Calculated properties

TASK gives H interstitial near the m-ZrO₂(001)/a-SiO₂ interface (site in a-SiO₂ at 6.8 Å from interface no. 2, bound to 1 O in the +1 state and to 1 Si in the -1 state) (remark: one site in one model; its depth differs with its charge; the same calculation in HSE06 missed its lab check) a CTL (+1/-1) relative to the m-ZrO₂ VBM of 3.89 eV.